First-principles data

PET-OMat-S (machine-learned potential) gives CoRu7 [#225] (+1.6% (001) biaxial strain, out-of-plane dimension fixed) a strain energy per atom of 12.90 meV/atom and a mean biaxial stress (tension positive) of 9.255 GPa.
PET-OMat-S (machine-learned potential) gives Sn5Au6 [#15] (+1.5% (001) biaxial strain, out-of-plane dimension fixed) a strain energy per atom of 4.801 meV/atom and a mean biaxial stress (tension positive) of 2.109 GPa.
r²SCAN gives Mn4N [#221] (-1.6% strain applied along the [111] axis) (remark: doubtful) a strain energy per atom of 1.611 meV/atom and a uniaxial stress (+ tensile, − compressive) of -2.832 GPa.
MACE-MPA-0 (machine-learned potential) gives Sn3Si2 [R-3m] (-2% biaxial strain in the (0001) plane) a strain energy per atom of 7.248 meV/atom and a mean biaxial stress (tension positive) of -2.074 GPa.
vdW-DF-C09 predicts that L12 SnPd3 (ε_biax = -2% in the (001) plane) has a strain energy per atom of 8.893 meV/atom and a mean biaxial stress (tension positive) of -4.705 GPa.
PET-OMat-S (machine-learned potential) predicts that MgB4 [#62] (ε_biax = +3.6% in the (001) plane) has a strain energy per atom of 20.35 meV/atom and a mean biaxial stress (tension positive) of 9.789 GPa.
rev-vdW-DF2 gives Sb2Te3 [#164] (+1% strain applied along the [1-100] axis) a strain energy per atom of 0.503 meV/atom and a uniaxial stress (+ tensile, − compressive) of 0.498 GPa.
PET-OMat-S (machine-learned potential) gives GaIn3AsSb3 [#160] (+1.6% (10-10) biaxial strain, out-of-plane dimension fixed) a strain energy per atom of 4.755 meV/atom and a mean biaxial stress (tension positive) of 1.414 GPa.
MACE-MPA-0+D3(BJ) (machine-learned potential) gives CdHgOTe [P-4] (+0.75% biaxial strain in the (001) plane) a strain energy per atom of 0.094 meV/atom and a mean biaxial stress (tension positive) of 0.083 GPa.
GGA-PBEsol gives Cd5Se4Te [R3m] (+0.5% biaxial strain in the (11-20) plane) a strain energy per atom of 0.226 meV/atom and a mean biaxial stress (tension positive) of 0.365 GPa.
PET-OMat-S (machine-learned potential) predicts that WTiZr2N4 [#12] (ε_biax = -1% in the (100) plane) has a strain energy per atom of 2.704 meV/atom and a mean biaxial stress (tension positive) of -3.950 GPa.
SevenNet-l3i5 (machine-learned potential) gives rock-salt YSe [Fm-3m] (-0.8% uniaxial strain along [001]) a strain energy per atom of 0.836 meV/atom and a uniaxial stress (+ tensile, − compressive) of -1.405 GPa.
PET-MAD-S 1.6 (machine-learned potential) predicts that W2CoIr [Pmma] (-0.75% biaxial strain in the (010) plane) has a strain energy per atom of 3.023 meV/atom and a mean biaxial stress (tension positive) of -4.687 GPa.
r²SCAN predicts that Ta3N5 [#63] (-1.5% strain applied along the [100] axis) has a strain energy per atom of 2.624 meV/atom and a uniaxial stress (+ tensile, − compressive) of -4.192 GPa.
rigid-ion Morse (force field) predicts that Li2BaSiO4 [I-42m] (+2% biaxial strain in the (100) plane) has a strain energy per atom of 3.278 meV/atom and a mean biaxial stress (tension positive) of 2.019 GPa.
r²SCAN predicts that GaIn5P4Sb2 [#8] (+1.6% (001) biaxial strain, out-of-plane dimension fixed) has a strain energy per atom of 5.666 meV/atom and a mean biaxial stress (tension positive) of 2.031 GPa.